First-principles data

Crystal  Symmetry  Case  Functional  Result
Y2GeSiO7  Cm  +1% uniaxial strain along [001]  DFT-PBEsol  strain-induced change in total energy 0.403 meV atom⁻¹; applied uniaxial stress (σ > 0 for tension) 1.113 GPa
γ-In2S3  P-3m1  -1% biaxial strain in the (0001) plane  PET-OMat-S+D3(BJ) (machine-learned potential)  strain-induced change in total energy 1.944 meV atom⁻¹; average in-plane normal stress (+ tensile, − compressive) -1.423 GPa